Computed values

| formula | symmetry | system | theory | remark | result |
|---|---|---|---|---|---|
| Mo-Pt compound MoPt | No. 187 | lattice fixed to that of MoRu | r²SCAN | - | electronic DOS in a window of about ±0.2 eV centered on the Fermi energy 0.687 states/eV per atom; average vF 6.174 10⁵ m/s |
| WMo3S8 | Pmm2 | +2% biaxial strain in the (010) plane | GFN1-xTB (tight binding) | doubtful: it relaxed to a cell whose proportions differ from the given one's by over 8% | strain energy per atom 8.447 meV atom⁻¹; average in-plane stress (tensile positive) 3.732 GPa |